DFT results

triclinic InGa$_{3}$Al$_{2}$As$_{6}$ (P1, triclinic), Sn incorporated on the As sublattice (Sn$_{\mathrm{As}}$) (site 6 of 6), 1 out of 12 | PET-OMat-S+D3(BJ) (machine-learned potential) | substitution energy: 1.92 eV
rhombohedral Co$_{3}$NiAs$_{3}$S$_{5}$ (R3, rhombohedral), Zn incorporated on the Co sublattice (Zn$_{\mathrm{Co}}$), 1 out of 6 | r²SCAN+rVV10 | substitution energy: 0.55 eV
tetragonal ScNiCu (I4mm, tetragonal), Mn incorporated on the Cu sublattice (Mn$_{\mathrm{Cu}}$), 1 out of 9 | r²SCAN+rVV10 | substitution energy: 0.14 eV
monoclinic CdHg$_{2}$Se$_{2}$Te (Cm, monoclinic), S incorporated on the Te sublattice (S$_{\mathrm{Te}}$), 1 out of 6 | PBEsol (remark: doubtful: it includes the strain energy of another functional's geometry) | substitution energy: -0.23 eV
LiBaPO4 (Cc), N substituting for O (site 2 of 4), 1 in 24 | mBEEF (remark: doubtful: it includes the strain energy of another functional's geometry) | substitution energy: 5.37 eV
hexagonal Mg$_{4}$Pt$_{2}$InAl (P$\bar{6}$m2, hexagonal), Zn incorporated on the In sublattice (Zn$_{\mathrm{In}}$), 1 out of 4 | r2SCAN | substitution energy: -0.01 eV
Ba2As (Pnma), Sn substituting for As, 1 in 8 | r2SCAN | substitution energy: 0.94 eV
rhombohedral KIrS$_{2}$ (R3m, rhombohedral), Sb incorporated on the S sublattice (Sb$_{\mathrm{S}}$) (site 1 of 2), 1 out of 14 | SG4 | substitution energy: 2.18 eV
tetragonal LaRhP (I4$_{1}$md, tetragonal), C incorporated on the P sublattice (C$_{\mathrm{P}}$), 1 out of 10 | r2SCAN | substitution energy: 3.38 eV
rhombohedral MnCr$_{2}$TiSe$_{6}$ (R3, rhombohedral), Sn incorporated on the Cr sublattice (Sn$_{\mathrm{Cr}}$) (site 1 of 2), 1 out of 6 | SCAN+rVV10 (remark: doubtful: it includes the strain energy of another functional's geometry) | substitution energy: 1.57 eV
orthorhombic Co$_{13}$Ga$_{3}$ (Amm2, orthorhombic), Al incorporated on the Ga sublattice (Al$_{\mathrm{Ga}}$) (next to 11 Co and 1 Ga), 1 out of 6 | PET-OMat-S (machine-learned potential) | substitution energy: -0.48 eV
mitrofanovite Pt3Te4 (R-3m), Re substituting for Pt (next to 3 Pt and 3 Te), 1 in 12 | HSE06 | substitution energy: 2.68 eV